1. Mo2Ta2GeSi [P4mm]: HSEsol D(E) averaged from about 0.2 eV below to about 0.2 eV above EF 0.588 states/eV per atom
2. Sn5C [P3m1]: HSE12s D(E) averaged from about 0.2 eV below to about 0.2 eV above EF 0.169 states/eV per atom